DFT results

compound  symmetry  theory  result
Zn2PdZr  F-43m  r2SCAN  real part of the dielectric constant at a wavelength of 633 nm -1.8; optical dielectric constant (imaginary part, 633 nm) 15
WFeO3F2  Cmcm  r2SCAN+U  Fe spin moment magnitude (with SOC) 3.40 Bohr magnetons